Simulation summary

SrBeSi (space group P6₃/mmc); DFT-HSE06; calculated bandgap energy 0.00 eV